Simulation summary

At the HSE level, ordered Hg0.25Zn0.75S0.5Se0.5 (Pm, No. 6) shows a frequency of the lowest Γ-point optical mode (negative values denote imaginary frequencies) of 34.59 cm-1.